1. rhombohedral VSc₃O₆ [R-3], Hf incorporated on the vanadium sublattice (Hf_V) (site 2 of 2), 1-in-4 replacement: HSE06 (remark: doubtful: it includes the strain energy of another functional's geometry) substitution energy E_sub -1.46 eV
2. orthorhombic Mo₃WS₄Te₄ [Pmm2]: sX-LDA computed widest band gap in the vicinity of the Fermi level 0.898 eV, computed energy separation between the highest filled and lowest empty states 0.898 eV